Computed values

We ran HSE06 on Al_N in 2H-AlN (spin state with total moment 3 μB for defect charge +1 and 2 μB for defect charge 0) and found that its generalised configuration coordinate offset ΔQ between the +1 and 0 charge states is 1.95 amu^½ Å and its maximum atomic displacement between charge states +1 and 0 is 0.25 Å.
When Be on Si's site in 4H-SiC (P63mc) (4H polytype, charge 0, C1 symmetry, local vibrational mode: the 2nd highest of 2, mostly of atoms other than the defect's Be, in a phonon gap) is calculated with r2SCAN (remark: the ground state's spin is unsure), the mode KE fraction on one C (1.87 Å from defect Be) is 0.31, the mode KE fraction on one C (1.96 Å from defect Be) is 0.17, the fraction of the mode's kinetic energy localized on the defect's Be atom is 0.08 and the mode KE fraction on one C (2.09 Å from defect Be) is 0.04.
We ran r2SCAN on an O atom (bonded to 3 In and 1 Zn; 3.52 Å from the defect) at an O vacancy (charge 0; the missing O was bonded to 2 In and 2 Zn; nearest metals In at 1.5 Å, Zn at 1.9 Å, Zn at 2.4 Å, In at 2.5 Å and Zn at 2.9 Å) in amorphous oxide of In and Zn in the atomic ratio 1:2 (remark: not checked against measurements; a learned potential made the glass; includes a lasting rearrangement of the glass; with the core hole its sign may differ) and found that its ΔEB(O 1s, initial state) with respect to the pristine-film O average is 0.18 eV and its initial-state contribution to the O 1s binding energy shift, referenced to the same atom with no defect present is 0.28 eV.
When BH3 adsorbed on B-precovered Ru(0001) with 23.6 B atoms per nm² (1.02 nm² surface supercell) is calculated with rev-vdW-DF2 (remark: the surface itself rearranges; the layer rearranges into a lower form than its reference; the search may have missed a lower arrangement of the layer), the shortest B_ads–B_surf distance is 1.77 Å, the shortest H–B bond length between adsorbate and surface is 1.26 Å and the r_max(B–H), adsorbate-internal bonds is 1.49 Å.
We ran HISS on an As vacancy near the interface of Al2O3 on As-terminated GaAs(001) (3.6 Å into the GaAs from interface 1, the upper As-terminated (001) face of GaAs against Al2O3, at a site bonded to 4 Ga, Fermi level at the VBM of GaAs, against grey As) (remark: one site in one model; the defect moves or rebonds away from this site; not checked against measurements) and found that its E_form(q = 0) is 3.58 eV.
When the Si_Hf–B_Si center in hafnon (HfSiO4) (charge 0, spin 1/2, about C1 symmetry, nucleus: B with 3 O at 1.38 to 1.39 Å, part of the defect, 3.07 Å from the atom with the most spin) is calculated with HSE06 (remark: a lower, rearranged state exists), the nuclear quadrupole coupling constant of ¹¹B is 3.45 MHz, the η is 0.12 and the spin density integrated over the atom's Voronoi cell is 0.000 electrons.
We ran HSE06-D3(BJ)//r2SCAN+rVV10 with a ωB97M-V cluster correction on the etch step (*Ge)2(*GeH)GeH + F2(g) → (*Ge)2(*GeH)GeF + HF(g) (F2 replacing H) on dimerized Ge(100)-(2×1) with one terminal Ge-H bond per dimer atom (1.28 nm² supercell) (remark: r2SCAN+rVV10 missed its lab check on barriers; a lower path may exist; for an etchant aimed at that atom, though a free one may go elsewhere; no saddle was found; the molecule's second half may instead land elsewhere or escape) and found that its effective barrier (largest energy rise from an earlier to a later state along the pathway, including desorption) is 0.17 eV.
We ran r2SCAN+rVV10 on the reaction Si-O + HBr → Si-Br + H-O of one molecule with one Si-O bond in vitreous Hf2Si2O5N2 (for the bond that gave the lowest TS in the search) (remark: barely checked against measurements; a learned potential made the glass; probably about 0.2 eV too low, to judge by coupled cluster on molecules; the search is unsure in glasses with a metal; the molecule may have easier ways to react; the attacked bond doesn't fully break; includes the molecule's move from another atom, where it may react more easily) and found that its activation barrier ΔE‡ referenced to the molecule's most stable precursor state at the bond is 0.41 eV.
When the H_i–Mg_Al center in alpha-Al2O3 (R-3c, #167) (net magnetization 1 μB (q = -1), 0 μB (q = -2), metastable geometry for q = -1) is calculated with HISS + one-dimensional multiphonon theory with HSE06 coupling (remark: one charge is never the lowest (negative U); the pair isn't bound at some charges; such values missed their lab check badly, and real capture can be far faster), the direct MPE electron capture cross section at 300 K (initial charge -1) is 1.3e-16 cm².
When a single Bi adatom at a B step (with a triangular microfacet) of Ag(111) is calculated with transition-state theory on r2SCAN+rVV10 (remark: this method missed its lab check on barriers; only a scale, as the barrier is under 3 kT), the intralayer hop rate per path on the terrace, 25 °C is 3.9e+11 s⁻¹, the intralayer hop rate per path on the terrace, 100 °C is 4.9e+11 s⁻¹, the intralayer hop rate per path on the terrace, 250 °C is 6.3e+11 s⁻¹ and the intralayer hop rate per path on the terrace, 400 °C is 7.3e+11 s⁻¹.
We ran optB88-vdW//rev-vdW-DF2 on the reaction Sc(acac)3* → Sc(acac)2* + acac* on Al/Sc-terminated Al3Sc(111) precovered with 2.5 CH3CH(CH2)CH3 per nm² (2.03 nm² cell, acac: acetylacetonate) (remark: the same calculation in rev-vdW-DF2 missed its lab check on clean surfaces' barriers; the layer rearranges into a higher form than its reference, and a lower one may exist; no saddle, and the path may rise further) and found that its proposed-path barrier height above the adsorbed initial state is 1.91 eV and its maximum energy along the proposed reaction path, relative to the gas-phase reactant is -0.93 eV.
We ran PBEsol on HSE06 geometries on the Sc_Ga–Mn_Ga center in wurtzite GaN (charge 0, spin 2, about Cs symmetry, nucleus: Sc with 4 N at 2.05 to 2.09 Å, part of the defect, 3.17 Å from the atom with the most spin) and found that its spin density integrated over the atom's Voronoi cell is 0.017 electrons.